| formula | space group | system | theory | remark | result |
|---|---|---|---|---|---|
| gas-phase reaction Ti(CF3)(OMe)3 → Ti(CF3)(OMe)2 + OMe | - | - | a collision-limit estimate on PBE0-D3(BJ) | not checked against measurements; a species has a lower, rearranged form | log10 k_∞ (s⁻¹), upper bound, 200 °C -23.6; log10 k_∞ (s⁻¹), upper bound, 300 °C -16.0; log10 k_∞ (s⁻¹), upper bound, 400 °C -10.6 |
| beta-Si3N4 | P63/m | Pt on Si's site, net spin 1 μB at charge +1 and 0 μB at charge 0 | r²SCAN | this method missed its lab check | (0/+) thermodynamic transition level above the valence band edge 0.49 eV; (0/+) thermodynamic transition level below the conduction band edge 4.50 eV |
| Ta3N5 | Cmcm | Y on Ta's site, on the 4c site with 6 N neighbours at a mean 2.08 Å | DD-RSH-CAM | this charge state isn't settled | nearest-neighbour distance d_NN of Y (neighbour: N), charge -2 2.19 angstrom; off-center displacement of Y (charge state -2) 0.01 angstrom |
| an isolated pair of neutral C and Ar atoms | - | lowest electronic state found | scalar-relativistic r2SCAN | - | energy of the next electron configuration found above the lowest at 0.1 Å separation 0.09 eV; energy of the next electron configuration found above the lowest at 0.15 Å separation 0.63 eV; energy of the next electron configuration found above the lowest at 0.2 Å separation 0.69 eV; energy of the next electron configuration found above the lowest at 0.6 Å separation 0.17 eV; energy of the next electron configuration found above the lowest at 2.4 Å separation 0.70 eV |
| unsupported (001) nanosheet comprising 6 cationic layers of orthorhombic Pca21-ZrO2 | - | polar axis ∥ c, per 1×2 cell of 53 Å²: 2 OH⁻ on the positive face, 2 H⁺ on the negative face, 2 Al-for-Zr substitutions, 1 O vacancy, with Al in the surface cation layer at the negative end of the polarization | one-shot HSE06 on r2SCAN+rVV10 orbitals and geometries | not checked against measurements; includes a lasting rearrangement of the host; sensitive to the arrangement of H; the k-mesh can miss a band edge | IE (positive polar face) 7.49 eV; ionization energy of the negative polar surface 7.60 eV; electron affinity (positive polarization face) 2.21 eV; EA (negative polar face) 2.32 eV; calculated band gap E_g (counting any surface states) 5.27 eV |
| a-InGaZnO4 obtained at a quenching rate of 3 K ps⁻¹ | - | In atom (neighbours O at 2.11, 2.14, 2.14, 2.20 and 2.22 Å; nearest metal Zn at 2.99 Å; 5.42 Å from the defect) at an O vacancy (charge +1; the missing O was bonded to 1 In, 1 Ga and 2 Zn; nearest metals Zn at 1.9 Å, Ga at 2.0 Å, In at 2.5 Å, Zn at 2.9 Å and Ga at 3.7 Å) | r²SCAN | not checked against measurements; a learned potential made the glass; this method's Ga and In couplings were 30 to 70% too small in two measured radicals; the isotropic part lacks core polarization; this form is never the stable one in HSE06 | ¹¹⁵In isotropic hyperfine coupling constant 101 MHz; smallest-magnitude eigenvalue of the In-115 hyperfine matrix 99.0 MHz; second-strongest principal hyperfine coupling to the indium-115 nucleus 99.0 MHz; ¹¹⁵In A-tensor principal value (largest by absolute value) 105 MHz |
| bare Mo(110) | - | C atom (in C2H6Al; bonded to 3 H and Al, and to Mo of the surface) of reacted AlMe2Cl (split into C2H6Al (on Mo) and Cl (on Mo)), coverage 0.89 per nm² | r2SCAN on r2SCAN+rVV10 geometries | other products may be lower | ground-state Bader charge of C -0.77 e; Bader charge of C with the core hole (hole charge included) -1.39 e; Bader electrons gained by the adsorbate upon core-hole creation (overestimates the charge transfer) 0.67 |
| Ba-doped polar orthorhombic HfO2 (Pca2₁) with Ba on 3.12% of cation sites and charge-compensating vacancies on 1.56% of O sites | - | (001) film, biaxial strain ε = +1%, one quasi-random cation arrangement in a Hf31BaO63 cell | r²SCAN | not checked against measurements | one third of the trace of the static dielectric tensor at fixed strain 23.4; ε_⊥ (static, normal to the film plane, fixed strain) 24.2; average ion-clamped dielectric constant ε_∞ 4.67; ε_aa(0) at fixed strain, a being the long axis 20.6; constant-strain static dielectric constant, b-axis component 25.3; static dielectric constant along the polar c axis at fixed strain 24.2 |